| Crystal | Symmetry | System | Theory | Remark | Result |
|---|---|---|---|---|---|
| RuAl | Pm-3m | free-standing 2.95 nm thick (110) film, 14 atomic layers, with 7.9 N atoms/nm² adsorbed in an ordered layer on the top face | r²SCAN | magnetic here, unlike the bulk, perhaps spuriously; functionals differ widely on its moments | Fermi-level DOS normalized per conductor atom 0.743 states/(eV atom) |
| transition state 1 in the aqueous-phase Ge–Sn scission of the GeSn model cluster GeH<sub>2</sub>(OH)-SnH<sub>3</sub> by HF | - | 3 further explicit waters, etchant at 1 mol/L, associative path; at this point: Ge-F forms and 4 H transfers | B3LYP-D4/C-PCM | - | Ge–Sn_LG distance (LG: leaving group) 2.611 angstrom; magnitude of the imaginary frequency ν‡ 368 cm^-1; r(Ge–F, forming) 2.171 angstrom; bond angle between the attacking and departing groups 83 deg |